Formula & Symmetry & System & Functional & Remark & Result \\
\hline
monoclinic Li2GeSeTe & P21/m, no. 11 & - & SCAN+rVV10 & doubtful: it includes the strain energy of another functional's geometry & formation energy from the elements -0.8 eV per atom \\
trigonal Ga2AlAsSb2 & P3m1, no. 156 & +2.25% uniaxial strain along [0001], other dimensions held & r2SCAN meta-GGA & without LO-TO splitting & top zone-centre optical mode 320 cm⁻¹ \\
trigonal potassium indium tungstate & P-3m1, no. 164 & - & DFT (PBEsol) & - & formation energy from the elements -2.1 eV per atom \\
rhombohedral CsKSe & R-3m, no. 166 & - & DFT-LDA & - & calculated VBM–CBM gap 1.9 eV \\
hexagonal ordered CuGa0.5Al0.5O2 & P-6m2, no. 187 & - & HSE06 hybrid DFT & - & calculated minimum vertical band gap 3.861 eV \\
orthorhombic ordered Sr0.5Ca0.5Rh2Sn2 & Cmmm, no. 65 & - & r2SCAN meta-GGA & - & lattice constant a 6.235 Å; cell parameter along the b axis 11.41 Å; unit cell dimension c 6.232 Å; crystal density 7.596 g cm⁻³; mean NN distance 2.763 Å; smallest first-neighbour distance of tin 2.591 Å \\
Na2CuAs & Cmcm & +2% uniaxial strain along [001] & DFT-LDA & - & V/N 20 A^3/atom \\
tetragonal Au2ZnGeTe4 & I-4, no. 82 & - & PET-OMat-S (machine-learned potential) & - & formation energy from the elements -0.2 eV per atom \\
orthorhombic CrPtPdCu & F222, no. 22 & - & PET-OMat-S (machine-learned potential) & - & maximum phonon frequency at Γ (simulation cell) 245.2 cm⁻¹ \\
trigonal AlAsGeSe & P3m1, no. 156 & - & HSE06+D3 & without LO-TO splitting & top zone-centre optical mode 423 cm⁻¹ \\
tetragonal Zr3Sc3Ru2Au4 & I4/mmm, no. 139 & - & TM & - & density of states within about 0.4 eV of the Fermi energy 0.775 states/eV per atom \\
rhombohedral VSiC2 & R3m, no. 160 & - & r2SCAN meta-GGA & - & crystal density 3.920 g cm⁻³; mean NN distance 1.905 Å; lattice constant a 3.095 Å; unit cell dimension c 15.79 Å; average distance from the V site to its 4 nearest neighbors 1.956 Å \\
rhombohedral VAlO3 & R-3, no. 148 & - & DFT (PBEsol) & - & minimum optical phonon frequency ω_min at the Γ point (imaginary modes negative) 119.1 cm⁻¹ \\
tetragonal ordered Cd0.5Hg0.5O & P4/mmm, no. 123 & - & r2SCAN meta-GGA & - & crystal density 10.45 g cm⁻³; mean NN distance 2.385 Å; average distance between Cd and its 6 nearest neighbours 2.393 Å; average distance between Hg and its 6 nearest neighbours 2.393 Å \\
trigonal discandium carbide & P-3m1, no. 164 & -1% biaxial strain in the (0001) plane & DFT (PBEsol) & without LO-TO splitting & top zone-centre optical mode 491 cm⁻¹ \\
RbICl2 & P63/mmc & on the lattice of KICl2 & DD-RSH-CAM & - & calculated minimum vertical band gap 5.458 eV \\
monoclinic Sc2C3N6 & C2/m, no. 12 & - & DFT (PBEsol) & - & effective mass of electrons 0.81 m₀ \\
cubic Zn2Si & Fm-3m, no. 225 & +1% biaxial strain in the (001) plane & HSE06 hybrid DFT & - & minimum optical phonon frequency ω_min at the Γ point (imaginary modes negative) 132.5 cm⁻¹ \\
trigonal ordered ReSSe0.5Te0.5 & P3m1, no. 156 & - & rev-vdW-DF2 & - & density of states within about 0.2 eV of the Fermi energy 0.711 states/eV per atom \\
tetragonal In2GeTe & I-42d, no. 122 & -0.8% biaxial strain in the (001) plane & PET-MAD-S 1.6 (machine-learned potential) & - & elastic strain energy 0.720 meV/atom; mean in-plane stress σ∥ (positive = tensile) -0.446 GPa \\
monoclinic Y3CuO6 & P2/m, no. 10 & - & DFT (PBEsol) & doubtful & mean high-frequency relative permittivity 5.970; directionally averaged long-wavelength refractive index 2.443 \\
Mg2Zn2S3Se & Pm & - & r2SCAN meta-GGA & - & smallest first-neighbour distance of selenium 2.445 Å; d_max from Se to its first coordination shell 2.556 Å \\
2H-SiC & P63mc & +0.8% biaxial strain in the (11-20) plane & Tersoff (force field) & - & elastic strain energy 2.188 meV/atom; mean in-plane stress σ∥ (positive = tensile) 4.422 GPa \\
tetragonal Pd2Au2Zn & I4/mmm, no. 139 & - & r2SCAN meta-GGA & - & minimum optical phonon frequency ω_min at the Γ point (imaginary modes negative) 65.99 cm⁻¹ \\
trigonal HfSnSe3Te & P3m1, no. 156 & - & r²SCAN+rVV10 & - & crystal density 6.742 g cm⁻³; mean NN distance 2.727 Å; lattice constant a 3.842 Å; unit cell dimension c 12.75 Å; average distance from the Sn site to its 6 nearest neighbors 2.719 Å \\
trigonal ordered In0.5Ga0.5As0.25P0.75 & P3m1, no. 156 & on the lattice of In2Al2AsP3 & HSE06 hybrid DFT & - & minimum optical phonon frequency ω_min at the Γ point (imaginary modes negative) 45.17 cm⁻¹ \\
cubic PtPdNi4 & F-43m, no. 216 & - & r2SCAN meta-GGA & - & elastic stiffness constant C44 18.18 GPa; largest atomic spin magnetic moment 0.796 Bohr magnetons; Poisson's ratio (Hill) 0.435; longitudinal wave velocity of the polycrystalline aggregate 4.537 km s⁻¹; transverse sound velocity vt of the polycrystalline aggregate 1.534 km s⁻¹; elastic Debye temperature θD 226.3 K \\
monoclinic CaBi2S2O2 & Cm, no. 8 & - & DFT-LDA & doubtful: the cell and its end members may not have kept one structure & mixing enthalpy with respect to C2/m CaBi2O4 and C2/m CaBi2S4 111.8 meV/atom \\
Cu3AsTe4 & I-42m & +1% uniaxial strain along [100] & DFT (PBEsol) & without LO-TO splitting & top zone-centre optical mode 196 cm⁻¹ \\
L12 TaRh3 & - & +1.2% uniaxial strain along [001] & TM & - & density of states within about 0.2 eV of the Fermi energy 0.511 states/eV per atom; average Fermi velocity 5.290 10⁵ m/s; elastic strain energy 2.116 meV/atom; uniaxial tensile stress (negative in compression) 3.966 GPa \\
trigonal Hg2PdCu3 & P-3m1, no. 164 & - & DFT (PBEsol) & - & V/N 15 A^3/atom \\
tetragonal V2Mn3 & I4/mmm, no. 139 & - & PBEsol+SOC & - & density of states within about 0.2 eV of the Fermi energy 1.118 states/eV per atom \\